Calculated properties

Calculations on N$_9$Ra$_2$Zr$_6$ (space group P2$_1$/c) with DFT (r2SCAN) yield a ρ$_{calc}$ of 7.09 g cm⁻³, an energy above the convex hull of competing phases of 10 meV per atom, a cohesive energy per atom of 6.35 eV/atom and a DOS at the Fermi level of 0.30 per eV per atom.
Calculations on CoNi$_3$Si$_8$ (space group Pm$\bar{3}$m) with DFT (r2SCAN) yield a ρ$_{calc}$ of 4.98 g cm⁻³, an energy above the convex hull of competing phases of -18 meV per atom, a cohesive energy per atom of 5.06 eV/atom and a DOS at the Fermi level of 0.14 per eV per atom.